First-principles data

| compound | symmetry | method | result |
|---|---|---|---|
| InN | F-43m | DFT (PBEsol) | shear modulus (Hill average) 52.83 GPa; Young's modulus (Hill average) 140.2 GPa; elastic constant C11 172.4 GPa; elastic constant C12 116.2 GPa; elastic constant C44 80.57 GPa; Poisson's ratio (Hill average) 0.327 |
| MgTa3B8 | P6/mmm | PET-OMat-S (machine-learned potential) | shear modulus (Hill average) 173.1 GPa; Young's modulus (Hill average) 419.3 GPa; elastic constant C11 564.6 GPa; elastic constant C12 63.59 GPa; elastic constant C13 142.7 GPa; elastic constant C33 368.0 GPa |